Computed values

With r2SCAN, we obtain for intermetallic BaRu₃Sn₆ [#63] a Vzz at the Ba nucleus of 4.42 ×10²¹ V/m², an asymmetry parameter η of the Ba EFG tensor of 0.95, a magnitude of e²qQ/h at the Ba site of 25.2 MHz and a highest NQR transition frequency for Ba of 14.4 MHz.
With r2SCAN, we obtain for La₂TiRh₄Ge₃ (lanthanum titanium rhodium germanide) [#115] a Vzz at the La nucleus of 4.55 ×10²¹ V/m², an asymmetry parameter η of the La EFG tensor of 0.86, a magnitude of e²qQ/h at the La site of 22.7 MHz, a highest NQR transition frequency for La of 4.47 MHz, a Vzz at the Ti nucleus of 2.36 ×10²¹ V/m² and an asymmetry parameter η of the Ti EFG tensor of 0.00.
Calculations on HI₃Ni [#2] with r2SCAN+U+rVV10 yield a Vzz at the Ni nucleus of 2.31 ×10²¹ V/m², an asymmetry parameter η of the Ni EFG tensor of 0.33, a magnitude of e²qQ/h at the Ni site of 9.06 MHz, a highest NQR transition frequency for Ni of 4.61 MHz, a Vzz at the H nucleus of 1.07 ×10²¹ V/m² and an asymmetry parameter η of the H EFG tensor of 0.04.
Calculations on LaMn2Rh3 [P6/mmm] with r2SCAN yield a Vzz at the La nucleus of 4.13 ×10²¹ V/m², an asymmetry parameter η of the La EFG tensor of 0.16, a magnitude of e²qQ/h at the La site of 20.6 MHz, a highest NQR transition frequency for La of 4.40 MHz, a Vzz at the Mn nucleus of -6.05 ×10²¹ V/m² and an asymmetry parameter η of the Mn EFG tensor of 0.02.
Calculations on intermetallic Sc₂MgIr [#123] with r2SCAN yield a Vzz at the Sc nucleus of 1.16 ×10²¹ V/m², an asymmetry parameter η of the Sc EFG tensor of 0.00, a magnitude of e²qQ/h at the Sc site of 6.18 MHz, a highest NQR transition frequency for Sc of 1.32 MHz, a Vzz at the Mg nucleus of 0.78 ×10²¹ V/m² and an asymmetry parameter η of the Mg EFG tensor of 0.00.
With r2SCAN+rVV10, we obtain for C₁₂H₆KN₄O₂S [#11] a Vzz at the K nucleus of -1.95 ×10²¹ V/m², an asymmetry parameter η of the K EFG tensor of 0.03, a magnitude of e²qQ/h at the K site of 2.84 MHz, a highest NQR transition frequency for K of 1.42 MHz, a Vzz at the O nucleus of 12.2 ×10²¹ V/m² and an asymmetry parameter η of the O EFG tensor of 0.07.
Calculations on Cd4SeS3 [R3m] with r2SCAN+rVV10 yield a Vzz at the Se nucleus of 3.94 ×10²¹ V/m² and an asymmetry parameter η of the Se EFG tensor of 0.00.
Calculations on intermetallic PrMgSn [#139] with r2SCAN yield a Vzz at the Mg nucleus of -0.38 ×10²¹ V/m², an asymmetry parameter η of the Mg EFG tensor of 0.97, a magnitude of e²qQ/h at the Mg site of 1.83 MHz, a highest NQR transition frequency for Mg of 0.485 MHz, a Vzz at the Sn nucleus of 6.88 ×10²¹ V/m² and an asymmetry parameter η of the Sn EFG tensor of 0.00.
Calculations on TiCr₂B₂ (titanium chromium boride) [#139] with r2SCAN yield a Vzz at the Ti nucleus of -2.66 ×10²¹ V/m², an asymmetry parameter η of the Ti EFG tensor of 0.00, a magnitude of e²qQ/h at the Ti site of 15.9 MHz, a highest NQR transition frequency for Ti of 3.40 MHz, a Vzz at the Cr nucleus of -1.15 ×10²¹ V/m² and an asymmetry parameter η of the Cr EFG tensor of 0.00.
With r2SCAN, we obtain for BeCdGe₂P₄ [#82] a Vzz at the Be nucleus of 0.099 ×10²¹ V/m², an asymmetry parameter η of the Be EFG tensor of 0.00, a magnitude of e²qQ/h at the Be site of 0.126 MHz, a highest NQR transition frequency for Be of 0.063 MHz, a Vzz at the Cd nucleus of -0.25 ×10²¹ V/m² and an asymmetry parameter η of the Cd EFG tensor of 0.00.
With r2SCAN, we obtain for Ag2InSn [P4/mmm] a Vzz at the Ag nucleus of 0.67 ×10²¹ V/m², an asymmetry parameter η of the Ag EFG tensor of 0.11, a Vzz at the In nucleus of -0.19 ×10²¹ V/m², an asymmetry parameter η of the In EFG tensor of 0.00, a magnitude of e²qQ/h at the In site of 3.59 MHz and a highest NQR transition frequency for In of 0.599 MHz.
Calculations on K₂MnNb₆Cl₁₈ (potassium manganese niobium chloride) [#148] with r2SCAN+U yield a Vzz at the K nucleus of 0.30 ×10²¹ V/m², an asymmetry parameter η of the K EFG tensor of 0.00, a magnitude of e²qQ/h at the K site of 0.442 MHz, a highest NQR transition frequency for K of 0.221 MHz, a Vzz at the Mn nucleus of -0.26 ×10²¹ V/m² and an asymmetry parameter η of the Mn EFG tensor of 0.00.
With r2SCAN+U, we obtain for LaYTi₂O₆ (lanthanum yttrium titanium oxide) [#26] a Vzz at the Ti nucleus of 6.47 ×10²¹ V/m², an asymmetry parameter η of the Ti EFG tensor of 0.75, a magnitude of e²qQ/h at the Ti site of 38.6 MHz and a highest NQR transition frequency for Ti of 7.78 MHz.
Calculations on KYb₃F₁₀ (potassium ytterbium fluoride) [#225] with r2SCAN yield a Vzz at the K nucleus of 0.00 ×10²¹ V/m².
Calculations on spurrite (CCa₅O₁₁Si₂) with r2SCAN yield a Vzz at the C nucleus of 3.00 ×10²¹ V/m² and an asymmetry parameter η of the C EFG tensor of 0.20.
With r2SCAN+rVV10, we obtain for RbTl₂AuO₂ (rubidium thallium gold oxide) [#58] a Vzz at the Rb nucleus of -8.97 ×10²¹ V/m², an asymmetry parameter η of the Rb EFG tensor of 0.97, a magnitude of e²qQ/h at the Rb site of 29.0 MHz, a highest NQR transition frequency for Rb of 16.6 MHz, a Vzz at the Tl nucleus of 47.6 ×10²¹ V/m² and an asymmetry parameter η of the Tl EFG tensor of 0.24.